compound  symmetry  case  theory  remark  substitution energy [eV]
AlBAs2  P-4m2, #115  arsenic-site phosphorus (next to 2 Al and 2 B), 1 out of 16  HSE06 hybrid DFT  doubtful: it includes the strain energy of another functional's geometry  -0.3